Calculations on Pb₄Sn₄S₄Te₃Se (space group Cm, No. 8) with DFT (LDA) (remark: doubtful: it includes the strain energy of another functional's geometry) yield a ΔE_mix vs. R3̄m PbSnSSe and R3̄m PbSnSTe of 16.07 meV atom⁻¹.